First-principles data

orthorhombic SrSi$_{6}$N$_{8}$(010)/TiO$_{2}$(101) (P4$_{2}$/mnm) heterostructure, coincidence cell 3 / r²SCAN+rVV10 with HSE06 band edges / valence band offset E$_{v}$(SrSi$_{6}$N$_{8}$) − E$_{v}$(TiO$_{2}$) 1.22 eV / conduction band offset E$_{c}$(SrSi$_{6}$N$_{8}$) − E$_{c}$(TiO$_{2}$) 2.29 eV
Sc(0001) contact to 1L α-In$_{2}$Se$_{3}$ (octahedral In down) / r²SCAN+rVV10 with HSE06 band edges (remark: the sheet didn't stay whole; this method failed a lab check: a barrier's change between two contacts, against spectra) / n-type Schottky barrier -0.00807 eV / p-type Schottky barrier 1.55 eV
LaMg6Ge2 (space group P4/mmm) / r²SCAN / net magnetic moment μ 0.00 μB per atom
rhombohedral NaLuS$_{2}$(10-14) covered by fluorite CaF$_{2}$(110), coincidence cell 2 / r²SCAN+rVV10 / work of separation (WoS) 1.03 J/m2 / minimum distance across the interface d$_{min}$ 2.19 angstrom / interfacial dipole -1.56 eV
WC-type ZrTe(10-10)/tetragonal FeGa$_{3}$(001) stack / r²SCAN+rVV10 with HSE06 band edges (remark: this method failed a lab check: a barrier's change between two metals on one substrate) / n-type Schottky barrier 0.428 eV / p-type Schottky barrier 0.493 eV
Fm-3m Pt(110) on Fd-3m Ag2MoO4(110) / r²SCAN+rVV10 with HSE06 band edges (remark: this method failed a lab check: a barrier's change between two metals on one substrate) / n-type Schottky barrier 1.97 eV / p-type Schottky barrier 1.53 eV
antifluorite Li$_{2}$O(111) covered by orthorhombic P(010) / r²SCAN+rVV10 / work of separation (WoS) 0.383 J/m2 / minimum distance across the interface d$_{min}$ 2.75 angstrom / interfacial dipole 0.721 eV
F-43m GaAs(110) on Pm-3m PbTiO3(100), fit 3 / r²SCAN+rVV10 with HSE06 band edges / valence band offset E$_{v}$(GaAs) − E$_{v}$(PbTiO$_{3}$) 1.66 eV / conduction band offset E$_{c}$(GaAs) − E$_{c}$(PbTiO$_{3}$) 0.261 eV
orthorhombic MoO$_{3}$(100)/tetragonal SrS$_{2}$(001) heterostructure / r²SCAN+rVV10 with HSE06 band edges / valence band offset E$_{v}$(MoO$_{3}$) − E$_{v}$(SrS$_{2}$) -2.66 eV / conduction band offset E$_{c}$(MoO$_{3}$) − E$_{c}$(SrS$_{2}$) -1.83 eV
tetragonal Ni$_{2}$B(211) covered by body-centered tetragonal In(001), coincidence cell 4 / r²SCAN+rVV10 / work of separation (WoS) 2.41 J/m2 / minimum distance across the interface d$_{min}$ 2.50 angstrom / contact potential difference Φ(In) − Φ(Ni$_{2}$B) -1.28 eV
SrMg5Si2 (space group Immm), (130) surface / r²SCAN / γ$_{surf}$ 0.79 J/m2
F-43m CdSe(100) on F-43m GaSb(100), fit 2 / r²SCAN+rVV10 / minimum distance across the interface d$_{min}$ 2.56 angstrom / interfacial dipole 1.01 eV
orthorhombic Ca$_{3}$SiO(100) covered by fcc Ag(110) / r²SCAN+rVV10 (remark: this method failed a lab check: work of separation) / work of separation (WoS) 1.55 J/m2
tetragonal SnO(001)/orthorhombic BaSiN$_{2}$(010) heterostructure / r²SCAN+rVV10 with HSE06 band edges / valence band offset E$_{v}$(SnO) − E$_{v}$(BaSiN$_{2}$) 0.0695 eV / conduction band offset E$_{c}$(SnO) − E$_{c}$(BaSiN$_{2}$) -3.83 eV
cubic RbMnF$_{3}$(110) covered by cubic FeNi$_{3}$(110) / r²SCAN+rVV10 / minimum distance across the interface d$_{min}$ 1.92 angstrom / interfacial dipole -0.871 eV
Fm-3m TiN(100) on Ia-3 Gd2O3(110) / r²SCAN+rVV10 (remark: this method failed a lab check: work of separation) / work of separation (WoS) 1.23 J/m2